Computed values

Within DFT-r2SCAN, Ca2ZnSi2 in C2/m, No. 12 is found to have a Ca 3d projected DOS at the Fermi level (states/eV per Ca atom) of 0.34, a Zn 3d projected DOS at the Fermi level (states/eV per Zn atom) of 0.006 and a Si 3p projected DOS at the Fermi level (states/eV per Si atom) of 0.15.

SrCu2GaAl in P4/nmm was studied in DFT-r2SCAN, where its Sr 4d projected DOS at the Fermi level (states/eV per Sr atom) equals 0.59, its Cu 3d projected DOS at the Fermi level (states/eV per Cu atom) equals 0.11, its Ga 4s projected DOS at the Fermi level (states/eV per Ga atom) equals 0.053, its Ga 4p projected DOS at the Fermi level (states/eV per Ga atom) equals 0.51 and its Al 3p projected DOS at the Fermi level (states/eV per Al atom) equals 0.70.